Relaxed structures from a DFT study of Ir on In's site in InAl3P4 (P-43m)

They can include metastable forms and reference structures, such as a clean host or a free molecule. Learned potentials proposed many of the starting structures, and made any amorphous part.

A periodic cell (Al18In5IrP24), relaxed in r2SCAN with forces of up to 0.10 eV/Å left:
48
Lattice="-5.5794 -5.5794 5.5794 -5.5794 5.5794 5.5794 -5.5794 0 -11.1589" pbc="T T T"
P -7.043 1.464 -7.035
Al -8.384 -2.849 -5.625
In -5.58 -0.004 -5.575
Al -8.339 2.852 -5.593
P -9.829 -4.318 -4.345
P -7.073 -1.481 -4.155
P -9.691 1.505 -4.156
Al -11.165 -2.877 -2.879
Al -11.144 2.897 -2.866
Al -5.602 -2.796 -2.812
Al -13.871 0.034 -2.84
Al -8.378 0.009 -2.817
Al -2.785 -0.018 -2.721
P -7.061 -4.136 -1.492
P -9.694 -1.512 -1.523
P -12.561 1.507 -1.527
P -9.685 4.151 -1.472
P -4.181 -1.452 -1.447
P -15.23 -1.255 -1.41
P -7.041 1.447 -1.447
In -11.126 0.001 -0.072
Al -8.37 -2.804 -0.001
Al -8.366 2.804 0
In -5.607 -0.002 0.062
P -12.555 -1.445 1.439
P -1.48 -1.228 1.396
P -9.696 1.448 1.443
P -9.679 -4.135 1.49
P -7.045 -1.509 1.517
P -4.181 1.504 1.523
P -7.045 4.159 1.466
Al -13.956 -0.017 2.715
Al -11.14 -2.793 2.806
Al -8.36 0.011 2.814
Al -2.859 0.033 2.831
Al -5.576 -2.876 2.873
Al -5.594 2.894 2.858
P -9.665 -1.481 4.148
P -4.141 -1.47 4.139
P -7.044 1.506 4.154
P -6.931 -4.305 4.343
Al -8.36 -2.84 5.626
In -11.149 0.003 5.566
In -5.573 0.02 5.573
Al -8.385 2.864 5.593
Ir -5.573 5.418 5.553
P -7.009 -1.463 7.01
P -9.687 1.472 7.033

A periodic cell (Al18In5IrP24, atomic moments summing to 1.2 μB), relaxed in r2SCAN:
48
Lattice="-5.5794 -5.5794 5.5794 -5.5794 5.5794 5.5794 -5.5794 0 -11.1589" pbc="T T T"
P -7.076 1.488 -7.011
Al -8.398 -2.854 -5.6
In -5.613 -0.003 -5.578
Al -8.397 2.87 -5.567
P -9.783 -4.295 -4.201
P -12.604 -1.475 -4.131
P -7.073 -1.49 -4.139
P -9.709 1.485 -4.136
Al -11.169 -2.852 -2.82
Al -8.379 0.001 -2.81
Al -2.798 -0.016 -2.802
Al -5.569 2.781 -2.786
Al -11.146 2.869 -2.831
P -7.028 -4.132 -1.457
P -9.696 -1.491 -1.494
P -4.148 -1.444 -1.469
P -7.04 1.442 -1.456
P -12.589 1.485 -1.505
P -15.351 -1.269 -1.385
P -9.699 4.138 -1.443
Al -8.367 -2.802 -0.002
In -11.144 -0.001 -0.043
In -5.589 -0.003 0.032
Al -8.368 2.785 -0.002
P -1.386 -1.263 1.377
P -7.035 4.142 1.434
P -9.708 -4.131 1.452
P -7.036 -1.49 1.489
P -12.585 -1.439 1.46
P -9.697 1.442 1.452
P -4.15 1.483 1.498
Al -5.568 -2.856 2.814
Al -13.937 -0.015 2.795
Al -8.356 0.001 2.804
Al -2.809 0.023 2.81
Al -11.169 2.781 2.779
Al -5.591 2.869 2.821
P -9.661 -1.492 4.13
P -4.13 -1.481 4.122
P -7.026 1.485 4.131
P -6.96 -4.297 4.203
Ir -5.577 -5.574 5.576
Al -8.339 -2.852 5.597
In -11.119 -0.004 5.567
In -5.576 0.003 5.574
Al -8.337 2.87 5.562
P -9.659 1.487 7.007
Al -8.347 0.022 8.343

A periodic cell (Al18In5IrP24, charge +2), relaxed in r2SCAN with forces of up to 0.13 eV/Å left:
48
Lattice="-5.5794 -5.5794 5.5794 -5.5794 5.5794 5.5794 -5.5794 0 -11.1589" pbc="T T T"
Al -8.363 0.073 -8.367
P -7.057 1.487 -7.002
Al -8.364 -2.784 -5.656
In -5.59 -0.009 -5.556
Al -8.382 2.812 -5.513
P -9.834 -4.244 -4.26
P -7.07 -1.494 -4.139
P -9.698 1.437 -4.122
Al -11.221 -2.789 -2.791
Al -2.796 -0.055 -2.792
Al -8.36 -0.023 -2.789
Al -11.092 2.815 -2.814
Al -5.572 2.767 -2.781
P -7.059 -4.14 -1.497
P -9.694 -1.506 -1.493
P -4.158 -1.454 -1.466
P -7.038 1.439 -1.454
P -12.594 1.49 -1.503
P -9.704 4.137 -1.447
Al -8.369 -2.825 -0.01
In -11.137 -0.007 -0.048
In -5.597 -0.007 0.027
Al -8.368 2.777 -0.008
P -1.343 -1.318 1.321
P -12.58 -1.45 1.445
P -9.699 1.44 1.439
P -7.034 4.142 1.429
P -9.682 -4.137 1.477
P -7.044 -1.502 1.472
P -4.147 1.49 1.49
Al -5.525 -2.788 2.774
Al -13.944 -0.058 2.773
Al -8.376 -0.023 2.772
Al -11.17 2.765 2.761
Al -5.652 2.815 2.796
P -9.666 -1.498 4.117
P -4.104 -1.437 4.088
P -7.045 1.439 4.11
P -6.91 -4.246 4.248
In -11.145 -0.012 5.532
Al -8.363 2.808 5.502
Ir -5.582 -5.566 5.576
Al -8.373 -2.783 5.641
In -5.579 0.01 5.569
P -9.69 1.484 6.993
P -7.056 -1.43 7.055
Al -8.377 0.075 8.352
P -9.829 -1.314 9.826

A periodic cell (Al18In5IrP24, charge -2), relaxed in r2SCAN:
48
Lattice="-5.5794 -5.5794 5.5794 -5.5794 5.5794 5.5794 -5.5794 0 -11.1589" pbc="T T T"
P -6.97 -1.19 -9.755
P -9.726 -1.518 -7.003
P -7.102 1.495 -7.012
Ir -11.148 -5.561 -5.576
Al -8.428 -2.921 -5.556
In -11.146 0.004 -5.577
In -5.635 0.011 -5.595
Al -8.413 2.938 -5.603
P -9.753 -4.36 -4.165
P -12.57 -1.511 -4.149
P -7.077 -1.483 -4.138
P -9.712 1.53 -4.139
Al -11.133 -2.916 -2.842
Al -5.585 -2.774 -2.78
Al -13.894 -0.026 -2.814
Al -8.387 0.027 -2.822
Al -2.797 0.029 -2.817
Al -11.188 2.928 -2.842
P -9.694 -1.477 -1.498
P -4.133 -1.423 -1.47
P -12.576 1.484 -1.502
P -7.033 1.456 -1.455
P -6.992 -4.114 -1.413
P -15.326 -1.195 -1.394
P -9.691 4.144 -1.429
Al -8.359 -2.769 0.006
In -11.142 0.008 -0.035
In -5.574 0.009 0.042
Al -8.36 2.8 0.007
P -9.728 -4.113 1.426
P -7.027 4.149 1.437
P -7.021 -1.475 1.508
P -12.583 -1.42 1.482
P -9.69 1.456 1.467
P -4.144 1.484 1.513
Al -11.136 -2.775 2.792
Al -13.923 0.029 2.827
Al -8.333 0.028 2.831
Al -2.823 -0.025 2.825
Al -5.588 -2.92 2.852
Al -5.535 2.929 2.852
P -9.639 -1.486 4.146
P -7.008 1.528 4.15
P -6.971 -4.36 4.178
Al -8.292 -2.919 5.568
In -11.08 0.011 5.601
Al -8.302 2.937 5.617
P -9.616 1.494 7.024

A periodic cell (Al18In5IrP24, charge -2, atomic moments summing to 1.2 μB), relaxed in r2SCAN:
48
Lattice="-5.5794 -5.5794 5.5794 -5.5794 5.5794 5.5794 -5.5794 0 -11.1589" pbc="T T T"
P -7.046 1.467 -7.036
Al -8.434 -2.86 -5.567
In -5.587 0.005 -5.589
Al -8.399 2.855 -5.627
P -9.843 -4.277 -4.278
P -12.602 -1.462 -4.134
P -7.061 -1.465 -4.143
P -9.706 1.493 -4.14
Al -11.139 -2.866 -2.867
Al -5.589 -2.775 -2.793
Al -8.381 0.017 -2.811
Al -11.196 2.866 -2.845
Al -2.735 0.037 -2.725
P -7.047 -4.125 -1.472
P -9.703 -1.475 -1.49
P -4.127 -1.447 -1.456
P -12.61 1.479 -1.486
P -7.032 1.457 -1.451
P -9.696 4.136 -1.469
P -15.304 -1.323 -1.422
Al -8.368 -2.78 -0.001
In -11.168 0 -0.042
In -5.569 -0.001 0.032
Al -8.367 2.81 -0.001
P -12.611 -1.444 1.45
P -1.422 -1.309 1.405
P -9.707 1.455 1.446
P -9.691 -4.125 1.469
P -7.032 -1.473 1.486
P -4.128 1.475 1.479
P -7.036 4.143 1.462
Al -14.003 0.038 2.72
Al -11.151 -2.773 2.787
Al -8.355 0.019 2.807
Al -2.789 -0.017 2.786
Al -5.542 2.862 2.836
Al -5.599 -2.866 2.863
P -9.672 -1.469 4.134
P -4.13 -1.467 4.127
P -7.03 1.493 4.138
P -6.898 -4.275 4.275
Al -8.302 -2.857 5.565
In -11.143 0.005 5.578
In -5.575 -0.005 5.574
Al -8.336 2.857 5.625
Ir -5.572 5.439 5.566
P -9.691 1.469 7.033
Al -8.366 -0.014 8.366

A periodic cell (Al18In5IrP24, charge -4), relaxed in r2SCAN:
48
Lattice="-5.5794 -5.5794 5.5794 -5.5794 5.5794 5.5794 -5.5794 0 -11.1589" pbc="T T T"
P -7.057 1.444 -7.065
Al -8.453 2.829 -5.671
In -5.595 0.009 -5.611
Al -8.474 -2.876 -5.541
P -9.845 -4.252 -4.246
P -7.053 -1.459 -4.142
P -9.721 1.462 -4.136
Al -11.138 -2.871 -2.88
Al -11.254 2.826 -2.86
Al -5.595 -2.77 -2.78
Al -8.393 0.005 -2.811
Al -2.711 0.048 -2.723
P -7.056 -4.128 -1.461
P -9.726 -1.461 -1.471
P -4.1 -1.468 -1.459
P -12.66 1.441 -1.464
P -7.042 1.457 -1.46
P -9.721 4.107 -1.484
Al -8.378 -2.767 -0.005
In -11.205 -0.009 -0.023
In -5.559 -0.011 -0.001
Al -8.383 2.807 -0.007
P -12.657 -1.463 1.441
P -4.105 1.438 1.443
P -9.726 1.455 1.447
P -9.705 -4.126 1.451
P -7.031 -1.457 1.459
P -7.037 4.109 1.464
Al -2.721 -0.081 2.702
Al -14.047 0.05 2.704
Al -11.171 -2.771 2.764
Al -8.367 0.007 2.796
Al -5.507 2.821 2.84
Al -5.62 -2.875 2.864
P -9.707 -1.463 4.119
P -4.113 -1.48 4.098
P -7.038 1.46 4.124
P -6.917 -4.25 4.229
P -4.263 4.226 4.23
Al -8.287 -2.872 5.526
In -5.584 -0.05 5.568
In -11.161 0.006 5.591
Ir -5.585 5.574 5.563
Al -8.304 2.832 5.656
P -6.907 4.237 6.902
P -7.059 -1.472 7.039
P -9.701 1.447 7.048
Al -8.458 -0.079 8.437

A periodic cell (Al18In5IrP24, charge -3, atomic moments summing to 0.6 μB), relaxed in r2SCAN:
48
Lattice="-5.5794 -5.5794 5.5794 -5.5794 5.5794 5.5794 -5.5794 0 -11.1589" pbc="T T T"
P -6.936 -1.275 -9.786
Al -8.342 -0.053 -8.387
P -9.705 -1.492 -7.021
P -7.071 1.473 -7.031
Ir -11.15 -5.568 -5.577
In -11.15 -0.014 -5.577
In -5.608 0.014 -5.596
Al -8.424 2.888 -5.629
Al -8.437 -2.887 -5.539
P -9.79 -4.283 -4.198
P -12.594 -1.487 -4.128
P -7.057 -1.46 -4.126
P -9.712 1.503 -4.129
Al -11.125 -2.883 -2.847
Al -5.581 -2.765 -2.772
Al -13.959 -0.054 -2.76
Al -8.383 0.028 -2.807
Al -2.746 0.055 -2.76
Al -11.215 2.883 -2.839
P -9.7 -1.457 -1.472
P -4.108 -1.435 -1.457
P -12.611 1.465 -1.475
P -9.696 4.135 -1.451
P -7.015 -4.114 -1.429
P -15.365 -1.28 -1.365
P -7.029 1.465 -1.448
Al -8.362 -2.763 0.009
In -11.168 0.006 -0.019
In -5.557 0.008 0.03
Al -8.363 2.813 0.008
P -9.712 -4.113 1.446
P -7.022 -1.454 1.487
P -12.616 -1.433 1.471
P -9.7 1.464 1.463
P -4.114 1.464 1.488
P -7.027 4.139 1.462
Al -11.146 -2.764 2.787
Al -8.343 0.029 2.82
Al -13.98 0.055 2.772
Al -5.599 -2.885 2.86
Al -5.514 2.881 2.851
P -9.666 -1.464 4.138
P -7.017 1.504 4.145
P -6.937 -4.284 4.21
Al -8.286 -2.887 5.554
In -11.114 0.014 5.604
Al -8.302 2.888 5.645
P -9.652 1.472 7.047

A periodic cell (Al18In5IrP24, charge -1, atomic moments summing to 0.6 μB), relaxed in r2SCAN:
48
Lattice="-5.5794 -5.5794 5.5794 -5.5794 5.5794 5.5794 -5.5794 0 -11.1589" pbc="T T T"
Al -8.421 0.013 -8.307
P -9.725 -1.487 -7.004
P -7.07 1.49 -7.007
Al -8.419 -2.884 -5.577
In -11.145 0.022 -5.577
In -5.607 0.009 -5.571
Al -8.381 2.909 -5.593
Ir -11.143 5.447 -5.58
P -9.812 -4.334 -4.239
P -12.569 -1.482 -4.148
P -7.078 -1.481 -4.14
P -9.704 1.529 -4.139
Al -11.144 -2.886 -2.844
Al -5.588 -2.777 -2.791
Al -13.876 0.012 -2.843
Al -8.38 0.026 -2.814
Al -2.768 0.018 -2.765
Al -11.168 2.913 -2.83
P -7.024 -4.119 -1.451
P -9.691 -1.484 -1.501
P -4.142 -1.428 -1.461
P -12.577 1.495 -1.503
P -15.27 -1.229 -1.438
P -7.031 1.457 -1.447
P -9.688 4.153 -1.437
Al -8.36 -2.78 0.007
In -11.136 0.009 -0.045
Al -8.359 2.806 0.008
In -5.581 0.006 0.051
P -1.443 -1.216 1.44
P -7.028 4.16 1.446
P -9.697 -4.118 1.465
P -7.027 -1.483 1.513
P -12.576 -1.422 1.47
P -9.69 1.457 1.461
P -4.146 1.493 1.512
Al -11.135 -2.776 2.801
Al -13.953 0.018 2.778
Al -8.34 0.026 2.827
Al -5.554 2.91 2.836
Al -5.578 -2.888 2.857
P -9.641 -1.484 4.148
P -7.014 1.528 4.151
P -6.913 -4.337 4.257
Al -8.301 -2.882 5.59
In -11.107 0.011 5.577
Al -8.335 2.909 5.606
P -9.648 1.491 7.022

A periodic cell (Al18In5IrP24, charge -1, atomic moments summing to 1.8 μB), relaxed in r2SCAN:
48
Lattice="-5.5794 -5.5794 5.5794 -5.5794 5.5794 5.5794 -5.5794 0 -11.1589" pbc="T T T"
Al -8.331 -0.005 -8.4
P -7.045 1.473 -7.032
Al -8.409 -2.824 -5.58
In -5.586 0.003 -5.584
Al -8.407 2.827 -5.595
P -9.806 -4.22 -4.23
P -7.049 -1.467 -4.133
P -9.703 1.459 -4.125
Al -11.156 -2.825 -2.834
Al -5.582 -2.786 -2.792
Al -8.371 -0.001 -2.796
Al -2.748 0.016 -2.751
Al -11.174 2.829 -2.832
P -7.044 -4.131 -1.47
P -9.703 -1.473 -1.474
P -4.12 -1.453 -1.457
P -12.62 1.474 -1.478
P -7.033 1.452 -1.451
P -9.703 4.129 -1.465
Al -8.367 -2.794 -0.002
In -11.169 0 -0.03
In -5.567 0.001 0.019
Al -8.368 2.801 -0.002
P -1.36 -1.349 1.356
P -9.706 1.451 1.445
P -9.692 -4.13 1.465
P -12.614 -1.45 1.45
P -7.031 -1.471 1.467
P -4.119 1.473 1.473
P -7.031 4.132 1.456
Al -13.987 0.016 2.745
Al -11.156 -2.786 2.786
Al -5.581 -2.826 2.827
Al -8.364 0 2.789
Al -5.564 2.828 2.825
P -9.683 -1.47 4.124
P -4.108 -1.455 4.106
P -7.032 1.458 4.122
P -6.932 -4.219 4.224
Al -8.326 -2.823 5.577
In -11.144 0.002 5.574
In -5.574 -0.008 5.575
Al -8.328 2.827 5.591
Ir -5.579 5.579 5.576
P -7.044 -1.449 7.044
P -9.691 1.473 7.028
Al -8.405 -0.005 8.394
P -9.798 -1.351 9.797

A periodic cell (Al18In5IrP24, charge +1, atomic moments summing to 0.6 μB), relaxed in r2SCAN with forces of up to 0.12 eV/Å left:
48
Lattice="-5.5794 -5.5794 5.5794 -5.5794 5.5794 5.5794 -5.5794 0 -11.1589" pbc="T T T"
P -7.05 1.474 -7.022
Al -8.376 -2.816 -5.641
In -5.584 -0.008 -5.569
Al -8.359 2.831 -5.557
P -9.832 -4.273 -4.299
P -7.073 -1.486 -4.15
P -9.694 1.47 -4.145
Al -11.194 -2.83 -2.835
Al -8.373 -0.009 -2.806
Al -2.79 -0.038 -2.757
Al -5.564 2.774 -2.779
Al -11.117 2.852 -2.843
P -7.062 -4.141 -1.498
P -9.696 -1.509 -1.507
P -4.173 -1.455 -1.461
P -7.04 1.441 -1.455
P -12.581 1.499 -1.518
P -9.693 4.142 -1.464
P -15.314 -1.293 -1.381
In -11.136 -0.003 -0.063
Al -8.369 -2.816 -0.008
In -5.602 -0.004 0.041
Al -8.369 2.786 -0.006
P -12.566 -1.451 1.442
P -1.422 -1.281 1.365
P -9.7 1.44 1.439
P -7.043 4.149 1.445
P -9.68 -4.14 1.48
P -7.042 -1.507 1.491
P -4.164 1.497 1.502
Al -13.951 -0.04 2.739
Al -5.55 -2.832 2.82
Al -8.368 -0.008 2.79
Al -2.822 0.052 2.807
Al -11.178 2.773 2.761
Al -5.626 2.85 2.825
P -9.668 -1.487 4.132
P -4.123 -1.455 4.112
P -7.046 1.469 4.132
P -6.923 -4.271 4.29
In -11.15 -0.004 5.548
Al -8.377 2.835 5.543
Al -8.368 -2.813 5.627
In -5.577 0.011 5.569
Ir -5.579 5.508 5.566
P -7.036 -1.448 7.028
P -9.688 1.477 7.01
Al -8.338 0.051 8.335

A periodic cell (Al36In11IrP48, atomic moments summing to 1.2 μB), relaxed in r2SCAN:
96
Lattice="5.5794 11.1589 5.5794 5.5794 5.5794 -11.1589 -5.5794 11.1589 -5.5794" pbc="T T T"
P 1.357 18.001 -15.363
Al 0.013 14.023 -13.981
P 1.464 15.288 -12.593
In 0.004 11.181 -11.173
In 0.004 16.752 -11.152
Al 2.792 19.536 -11.162
Al 2.796 13.945 -11.15
P 4.133 9.682 -9.711
P 1.467 12.614 -9.691
P -1.448 15.282 -9.704
P 4.123 15.292 -9.701
P 1.465 18.208 -9.697
P 4.128 20.881 -9.711
Al 2.787 5.612 -8.373
Al 5.574 8.306 -8.404
Al -0.013 8.384 -8.365
Al 2.798 11.139 -8.37
Al -2.796 11.184 -8.372
Al 0.009 13.956 -8.363
Al 5.577 13.952 -8.373
Al 2.787 16.744 -8.362
Al 5.582 19.542 -8.372
Al 2.794 22.336 -8.378
P 7.031 9.678 -7.065
P 4.13 23.816 -7.072
P 4.115 7.044 -7.023
P 1.453 9.703 -7.028
P -1.45 12.621 -7.043
P 4.119 12.62 -7.043
P 1.451 15.299 -7.017
P 7.02 15.298 -7.042
P 4.111 18.218 -7.041
P 7.054 20.847 -7.025
P 1.454 20.882 -7.039
P 9.779 18.035 -6.947
Al 2.793 2.804 -5.59
In -0.012 5.599 -5.573
Al -2.818 8.439 -5.569
Al 2.794 8.379 -5.568
In 0.006 11.173 -5.576
In 5.606 11.177 -5.598
Al -2.835 13.877 -5.58
Al 2.791 13.955 -5.576
Al 8.412 14.035 -5.589
In -0.021 16.75 -5.555
In 5.571 16.759 -5.585
Al 2.778 19.543 -5.576
Al 8.396 19.476 -5.576
P 9.803 15.479 -4.2
P 1.467 7.034 -4.111
P -1.436 9.709 -4.116
P 4.143 9.722 -4.128
P 1.46 12.628 -4.114
P 7.074 12.663 -4.14
P -1.492 15.252 -4.128
P 4.12 15.301 -4.126
P 1.44 18.234 -4.09
P 7.018 18.209 -4.116
P 4.113 20.879 -4.127
Al 2.788 5.558 -2.78
Al 0.007 8.366 -2.783
Al 5.582 8.376 -2.788
Al -2.788 11.139 -2.787
Al 2.796 11.165 -2.792
Al -0.005 13.957 -2.786
Al 5.583 13.964 -2.8
Al 2.782 16.755 -2.785
Al -0.009 19.607 -2.756
P -1.46 7.036 -1.459
P 4.115 7.04 -1.46
P 1.457 9.712 -1.457
P -1.467 12.624 -1.466
P 4.118 12.639 -1.468
P 1.448 15.301 -1.451
P 7.035 15.299 -1.465
P -1.46 18.228 -1.461
P 1.447 4.099 -1.445
P 4.089 18.231 -1.449
P 1.382 21.034 -1.367
In -0.001 5.574 0
Al 2.784 8.371 -0.003
In -0.001 11.17 -0.001
In 5.572 11.179 -0.008
Al 2.787 13.961 0.003
In -0.001 16.775 0
P 4.116 9.717 1.438
P 7.043 12.627 1.44
P 1.457 7.035 1.458
P 1.461 12.627 1.462
P 4.134 15.264 1.479
P 1.46 18.223 1.46
Al 2.791 5.581 2.792
Al 2.79 11.153 2.789
Al 5.581 13.89 2.821
Al 2.787 16.738 2.788
Ir 5.578 11.162 5.566

A periodic cell (Al36In11IrP48, charge +2), relaxed in r2SCAN:
96
Lattice="5.5794 11.1589 5.5794 5.5794 5.5794 -11.1589 -5.5794 11.1589 -5.5794" pbc="T T T"
Ir 0.003 16.735 -16.728
P 1.318 18.075 -15.416
Al 0.058 13.967 -13.955
Al 2.808 11.148 -13.925
Al 2.786 16.699 -13.949
P 4.119 12.636 -12.616
P 1.453 15.298 -12.594
P 4.1 18.2 -12.635
P 4.111 23.757 -12.621
In 0.001 11.18 -11.151
In 5.579 11.198 -11.155
In 5.582 16.751 -11.153
Al 2.783 19.521 -11.158
In 5.577 22.313 -11.157
Al 2.797 8.373 -11.086
Al 2.798 13.96 -11.144
In 0.002 16.759 -11.139
P 4.125 9.74 -9.699
P 1.455 12.632 -9.696
P 7.039 12.636 -9.695
P -1.452 15.297 -9.701
P 4.125 15.302 -9.697
P 1.458 18.206 -9.688
P 7.063 18.205 -9.671
P 4.132 20.853 -9.708
P 7.043 23.754 -9.692
Al 2.792 5.65 -8.373
Al 5.521 8.373 -8.375
Al 8.349 11.146 -8.387
Al -2.798 11.231 -8.365
Al 2.78 11.181 -8.354
Al 0.012 13.98 -8.365
Al 5.568 13.957 -8.371
Al 2.787 16.749 -8.357
Al 8.376 16.699 -8.357
Al 5.581 19.525 -8.353
Al 2.806 22.322 -8.385
Al -0.023 8.402 -8.343
P 7.03 9.675 -7.062
P 4.134 23.806 -7.069
P 4.118 7.05 -7.016
P 1.454 9.717 -7.028
P -1.441 12.631 -7.038
P 4.118 12.635 -7.029
P 1.452 15.31 -7.011
P 7.015 15.302 -7.029
P 4.105 18.218 -7.022
P 7.059 20.836 -7.011
P 1.459 20.889 -7.04
P 9.85 18.067 -6.885
Al 2.812 2.822 -5.598
In 0.005 5.6 -5.575
Al 2.79 8.4 -5.564
In 0.016 11.181 -5.574
In 5.593 11.176 -5.6
Al -2.8 13.952 -5.635
Al 2.788 13.969 -5.568
Al 8.372 13.964 -5.636
In -0.024 16.755 -5.561
In 5.557 16.761 -5.577
Al 2.766 19.55 -5.572
Al -2.801 8.389 -5.517
P 9.824 15.42 -4.249
P 1.459 7.052 -4.121
P -1.438 9.719 -4.124
P 4.143 9.731 -4.125
P 1.467 12.627 -4.118
P 7.07 12.647 -4.134
P -1.486 15.253 -4.126
P 4.115 15.311 -4.116
P 1.441 18.227 -4.084
P 7.004 18.215 -4.108
P 4.088 20.887 -4.101
Al 0.068 2.795 -2.781
Al 2.802 5.601 -2.796
Al 0.011 8.38 -2.778
Al 5.586 8.389 -2.788
Al 2.798 11.169 -2.789
Al -0.003 13.942 -2.793
Al 5.583 13.971 -2.809
Al 2.769 16.743 -2.769
Al -0.063 19.543 -2.781
P 1.456 4.161 -1.451
P 4.126 7.055 -1.458
P 1.459 9.722 -1.451
P 4.133 12.639 -1.471
P 7.054 15.306 -1.487
P 1.447 15.273 -1.442
P 4.085 18.226 -1.441
P 1.322 21.002 -1.329
Al 2.784 8.377 -0.008
In 5.577 11.18 -0.019
Al 2.802 13.945 0.006
P 4.125 9.723 1.44
P 7.045 12.635 1.428
P 4.143 15.258 1.483

A periodic cell (Al36In11IrP48, charge -2, atomic moments summing to 1.1 μB), relaxed in r2SCAN:
96
Lattice="5.5794 11.1589 5.5794 5.5794 5.5794 -11.1589 -5.5794 11.1589 -5.5794" pbc="T T T"
P 1.299 18.031 -15.432
Al 2.803 22.317 -13.932
P 1.449 15.282 -12.629
P 4.096 18.19 -12.64
P 4.12 23.806 -12.614
Al 2.781 13.953 -11.175
In -0.002 16.747 -11.182
In 5.577 16.764 -11.158
Al 2.787 19.535 -11.174
In 5.576 22.352 -11.158
P 4.123 9.685 -9.706
P 1.461 12.613 -9.708
P 7.039 12.608 -9.697
P -1.448 15.284 -9.712
P 4.125 15.281 -9.711
P 1.46 18.199 -9.703
P 7.057 18.187 -9.676
P 4.128 20.862 -9.71
P 7.033 23.802 -9.703
Al 5.602 8.283 -8.441
Al 2.792 11.139 -8.38
Al -0.004 13.94 -8.369
Al 5.59 13.955 -8.364
Al 2.791 16.733 -8.37
Al 5.594 19.535 -8.368
Al 2.792 22.318 -8.368
Al 8.352 22.314 -8.383
Al 5.534 25.181 -8.434
Al 8.437 16.763 -8.294
P 7.021 9.682 -7.064
P 4.122 23.793 -7.056
P 4.106 7.038 -7.045
P 1.446 9.704 -7.029
P -1.463 12.618 -7.049
P 4.119 12.613 -7.044
P 1.448 15.286 -7.031
P 7.042 15.281 -7.031
P 4.121 18.198 -7.044
P 7.061 20.844 -7.028
P 1.451 20.861 -7.031
P 9.841 18.037 -6.872
Al 2.788 8.36 -5.583
In -0.02 11.167 -5.58
In 5.602 11.162 -5.59
Al -2.862 13.858 -5.551
Al 2.79 13.947 -5.58
In -0.013 16.738 -5.555
In 5.595 16.744 -5.579
Al 8.429 19.449 -5.604
Al 2.793 19.524 -5.573
In 5.586 22.318 -5.61
Al 8.422 14.02 -5.536
P 9.749 15.438 -4.184
P 1.453 7.03 -4.115
P -1.464 9.702 -4.127
P 4.126 9.707 -4.132
P 1.456 12.62 -4.115
P 7.05 12.627 -4.122
P -1.488 15.26 -4.135
P 4.125 15.279 -4.125
P 1.455 18.201 -4.108
P 7.037 18.194 -4.114
P 4.143 20.86 -4.143
Al -2.86 11.184 -2.862
Al 2.78 5.557 -2.783
Al -0.012 8.373 -2.794
Al 5.576 8.368 -2.788
Al 2.788 11.153 -2.786
Al 5.583 13.944 -2.78
Al -0.018 13.955 -2.788
Al 2.789 16.736 -2.784
Al 8.372 16.711 -2.803
Al 5.578 19.518 -2.798
Al 2.783 22.288 -2.781
Al 0.041 19.591 -2.734
P 1.453 4.101 -1.453
P -1.463 7.028 -1.463
P 4.114 7.034 -1.456
P 4.113 12.616 -1.453
P 4.111 18.2 -1.455
P 1.449 9.701 -1.449
P 1.446 15.281 -1.446
P 7.02 15.277 -1.433
P 1.432 20.975 -1.416
In -0.001 5.56 -0.001
Al 2.795 8.376 0.017
In 5.578 11.164 0.022
Al 8.358 13.936 0.006
Al 2.788 13.953 0.02
In 5.554 16.727 0.015
Al 2.745 19.584 -0.036
Ir 0.017 22.178 -0.022
P 4.127 9.701 1.47
P 7.044 12.611 1.468
P 4.129 15.257 1.492
Al 5.55 13.858 2.867
